Simulation summary

PBEsol+SOC gives the Sb_{Si} defect (site 2 of 3) in Fe11Si5 in Pm-3m, cubic (1 in 10) an average DOS within approximately ±0.4 eV of the Fermi level of 0.820 states/eV per atom, a net magnetic moment of the simulation cell (spin only) of 25.79 μB, a largest local magnetic moment (spin contribution) of 2.582 μB and a largest orbital moment magnitude on any atom of 0.050 μB.

HSE06 gives the V_{Hf}⁰ defect in ScHfCo4 in F-43m, cubic (24-atom cell) an average DOS within approximately ±0.4 eV of the Fermi level of 0.461 states/eV per atom, a spin polarization near the Fermi level of -10.62 %, a net magnetic moment of the simulation cell (spin only) of 20.37 μB and a largest local magnetic moment (spin contribution) of 1.996 μB.

r²SCAN gives RhCo6Ni2Al3 in Fmmm, orthorhombic an average DOS within approximately ±0.4 eV of the Fermi level of 0.765 states/eV per atom, a spin polarization near the Fermi level of -56.27 % and a largest local magnetic moment (spin contribution) of 1.909 μB.

r²SCAN predicts that the V_{Rh}⁰ defect (next to 7 Ga, 6 Rh and 1 Sc) in ScRh6Ga5 in C2/m, monoclinic (36-atom cell) has an average DOS within approximately ±0.4 eV of the Fermi level of 0.306 states/eV per atom.

N12 gives YSc3Sb4 in Cmmm, orthorhombic an average DOS within approximately ±0.4 eV of the Fermi level of 0.227 states/eV per atom.

LAK gives Y4Bi3 in I-43d, cubic an average DOS within approximately ±0.4 eV of the Fermi level of 0.910 states/eV per atom.

r2SCAN+rVV10 gives Ge substituting for Al (next to 6 Al, 4 Ni and 4 Ru) in RuRhNiAl3 in P4mm (1 in 12) an average DOS within approximately ±0.4 eV of the Fermi level of 0.282 states/eV per atom.

r2SCAN+SOC gives the K_{La} defect (next to 12 Ge) in La2IrGe3 in P6/mmm, hexagonal (1 in 8) an average DOS within approximately ±0.4 eV of the Fermi level of 0.428 states/eV per atom.

GGA-PBEsol predicts that the Sr_{i}⁰ defect in Ba3SrPt3 in R-3, rhombohedral (28-atom cell) has an average DOS within approximately ±0.4 eV of the Fermi level of 0.488 states/eV per atom.

GGA-PBEsol predicts that a neutral Y-on-In antisite in LaY2In6 in P6/mmm (27-atom cell) has an average DOS within approximately ±0.4 eV of the Fermi level of 0.488 states/eV per atom.

r²SCAN predicts that the V_{Nb}⁰ defect in NbCr4Ga in F-43m, cubic (24-atom cell) has an average DOS within approximately ±0.4 eV of the Fermi level of 0.786 states/eV per atom.

HSE06 gives the B_{i}⁰ defect in Ag5Pb2O6 in P-31m, trigonal (26-atom cell) an average DOS within approximately ±0.4 eV of the Fermi level of 0.045 states/eV per atom.

HSE06 gives the V_{K}⁰ defect (6-fold site) in K3Pt2O4 in Cmcm, orthorhombic (36-atom cell) an average DOS within approximately ±0.4 eV of the Fermi level of 0.239 states/eV per atom.

LDA gives the Sn_{Bi} defect in Pt2BiSe3 in R-3m, rhombohedral (1 in 4) an average DOS within approximately ±0.4 eV of the Fermi level of 0.423 states/eV per atom.

LDA gives S substituting for N (site 2 of 2) in Ga6N2PAs3 in P1 (1 in 4) an average DOS within approximately ±0.4 eV of the Fermi level of 0.102 states/eV per atom.

r²SCAN gives Ni substituting for Fe in VFeIrRh in I-4m2 (1 in 8) (remark: doubtful) an average DOS within approximately ±0.4 eV of the Fermi level of 0.766 states/eV per atom, a spin polarization near the Fermi level of -1.27 %, a net magnetic moment of the simulation cell (spin only) of 3.048 μB and a largest local magnetic moment (spin contribution) of 3.147 μB.

LAK predicts that Y2Rh4AlGe3 in P-4m2, tetragonal has an average DOS within approximately ±0.4 eV of the Fermi level of 0.556 states/eV per atom.

HISS predicts that the Sc_{Ni} defect in LaNiO3 in R-3c, rhombohedral (25% Sc) has an average DOS within approximately ±0.4 eV of the Fermi level of 0.107 states/eV per atom, a spin polarization near the Fermi level of 100 %, a net magnetic moment of the simulation cell (spin only) of 3 μB and a largest local magnetic moment (spin contribution) of 1.519 μB.

GGA-PBEsol predicts that SnMoO4 in I41md, tetragonal (remark: not the ground state) has an average DOS within approximately ±0.4 eV of the Fermi level of 0.290 states/eV per atom, a spin polarization near the Fermi level of 30.71 % and a largest local magnetic moment (spin contribution) of 1.152 μB.

MVS gives BaAuAl2Ge in I4mm, tetragonal an average DOS within approximately ±0.4 eV of the Fermi level of 0.264 states/eV per atom.

rVV10 gives Ta2WMo2S10 in Cm, monoclinic an average DOS within approximately ±0.4 eV of the Fermi level of 0.373 states/eV per atom.

optB88-vdW predicts that the Sb_{Te} defect (site 4 of 4) in ordered Hf0.25Zr0.75SeTe in Cm, monoclinic (12.5% Sb) has an average DOS within approximately ±0.4 eV of the Fermi level of 0.291 states/eV per atom.

BEEF-vdW predicts that NbRh in P2/m has an average DOS within approximately ±0.4 eV of the Fermi level of 0.981 states/eV per atom.

SG4 predicts that PtPdSi in Pnma has an average DOS within approximately ±0.4 eV of the Fermi level of 0.188 states/eV per atom.

OFR2 gives CaHf4S8 in R-3m an average DOS within approximately ±0.4 eV of the Fermi level of 0.328 states/eV per atom.

LDA gives MoCo2Cu in I4/mmm, tetragonal an average DOS within approximately ±0.4 eV of the Fermi level of 0.796 states/eV per atom.

HSEsol predicts that the Pb_{Cu} defect (site 1 of 2) in enargite-type Cu3SbS4 (1 in 12) has an average DOS within approximately ±0.4 eV of the Fermi level of 0.303 states/eV per atom.

r²SCAN gives the Ru_{Pd}⁰ defect in RuPdSi4 in R-3m, rhombohedral (24-atom cell) an average DOS within approximately ±0.4 eV of the Fermi level of 0.437 states/eV per atom.

r2SCAN-L gives Ta2CN in Cmc21, orthorhombic an average DOS within approximately ±0.4 eV of the Fermi level of 0.526 states/eV per atom.

LDA gives the Pt_{Te}⁰ defect in PtSnTe in Pca21, orthorhombic (24-atom cell) an average DOS within approximately ±0.4 eV of the Fermi level of 0.220 states/eV per atom.

vdW-DF3-opt1 predicts that the Ga_{Al} defect (next to 8 Al and 6 Mo) in Mo4Al3 in I4/mmm, tetragonal (1 in 15) has an average DOS within approximately ±0.4 eV of the Fermi level of 0.545 states/eV per atom.

GGA-PBEsol gives the Zn_{Hg} defect in BaHg2 in Imma, orthorhombic (1 in 16) an average DOS within approximately ±0.4 eV of the Fermi level of 0.698 states/eV per atom.